DFT results

- copper in Fm-3m, Mo impurity on the (100) surface, surface: vicinal (9 -1 1), unreconstructed, step direction: [011], terrace width: 11.4 Å, coverage: 1 Mo per 7.6 Å of step, site: step-attached adatom: DFT-PBEsol (remark: converged only to about 0.04 eV) work function minus that of the bare surface -0.28 eV
- molybdenum in Im-3m, W impurity on the (110) surface, unreconstructed vicinal (5 4 -1) surface, steps along [1-11], terrace width 11.5 Å, one W per 8.1 Å of step length, W substituting for a surface-layer Mo atom at the foot of the step: DFT-PBEsol (remark: converged only to about 0.04 eV) work function minus that of the bare surface 0.00 eV
- ruthenium in P6_3/mmc, atomic C adsorbate on the (0001)-oriented surface, unreconstructed vicinal (01-19) surface with alternating A and B steps, mean terrace width 10.5 Å, C in an hcp site at the close-packed B step (triangular microfacet), bound to 2 terrace and 1 step-foot Ru atoms, one C per 8.1 Å of step length: DFT-PBEsol (remark: converged only to about 0.04 eV) work function minus that of the bare surface 0.03 eV